Simulation summary

Task: estimate the HSE result for oxygen vacancy in amorphous In–W–O (In:W = 14:1) (mean over 8 sites with 4 In around the O site) (remark: a learned potential made the glass; not checked against measurements; the RPA puts such levels lower in energy; single trapped electrons weren't searched, and may be lower in hybrids; some of its traps are shallow in r2SCAN, and may ionise in a larger cell; leaves out sites that trap nothing; at some sites another trap is over 1 eV lower).
Answer: transition level below conduction band (+2/0) -0.59 eV and transition level below conduction band (+2/0, after any downhill hop at each charge) -0.61 eV